DFT results

V3TaBi4O16 (P2) by r2SCAN+U → density 7.34 g cm⁻³, formation energy with respect to competing phases 31 meV per atom
IrCoGd2B4 (P21/m) by r2SCAN+rVV10 → density 10.39 g cm⁻³, formation energy with respect to competing phases 48 meV per atom, cohesive energy 6.40 eV/atom
SrAc2Si2O8 (R-3m) by r2SCAN+rVV10 → density 6.89 g cm⁻³, cohesive energy 6.74 eV/atom
MoLi4O5 (C2/c) by r2SCAN+U → density 3.91 g cm⁻³, formation energy with respect to competing phases 27 meV per atom
Fe2Mn3As2S (I4/mmm) by r2SCAN → density 6.15 g cm⁻³, formation energy with respect to competing phases 48 meV per atom, cohesive energy 3.92 eV/atom, DOS(EF) 0.15 per eV per atom
Ga3AlO6 (Cm) by r2SCAN → density 5.41 g cm⁻³, formation energy with respect to competing phases 7 meV per atom, cohesive energy 5.27 eV/atom
Co3GeSi5 (P-3m1) by r2SCAN → density 5.61 g cm⁻³, formation energy with respect to competing phases 51 meV per atom, cohesive energy 4.91 eV/atom, DOS(EF) 0.34 per eV per atom
La2ScO3 (Immm) by PBEsol → density 6.61 g cm⁻³, formation energy with respect to competing phases 67 meV per atom, DOS(EF) 0.36 per eV per atom
V2TiC3 (Immm) by r2SCAN → density 5.54 g cm⁻³, formation energy with respect to competing phases 50 meV per atom, cohesive energy 6.83 eV/atom, DOS(EF) 0.41 per eV per atom
InZr2C (R-3m) by r2SCAN → density 6.99 g cm⁻³, formation energy with respect to competing phases 21 meV per atom, cohesive energy 6.16 eV/atom, DOS(EF) 0.27 per eV per atom; vs lab value: InZr2C (P63/mmc): density 7.1 g/cm³
SrGe3Si4 (R-3m) by r2SCAN → density 3.86 g cm⁻³, formation energy with respect to competing phases 39 meV per atom, cohesive energy 4.19 eV/atom, DOS(EF) 0.04 per eV per atom
Ca2MgZn4ON4 (P21/m) by r2SCAN → density 5.09 g cm⁻³, formation energy with respect to competing phases 60 meV per atom, cohesive energy 3.70 eV/atom
Ge5S18 (P2) by optB86b-vdW → density 2.68 g cm⁻³, formation energy with respect to competing phases 39 meV per atom
IrGaSe3 (P-3m1) by r2SCAN+rVV10 → density 7.51 g cm⁻³, formation energy with respect to competing phases 47 meV per atom, cohesive energy 4.24 eV/atom, DOS(EF) 0.11 per eV per atom
ScSe2 (Pnma) by r2SCAN → density 4.45 g cm⁻³, formation energy with respect to competing phases 142 meV per atom, cohesive energy 4.53 eV/atom
AgMgF5 (P-1) by r2SCAN → density 4.04 g cm⁻³, formation energy with respect to competing phases 21 meV per atom, cohesive energy 3.57 eV/atom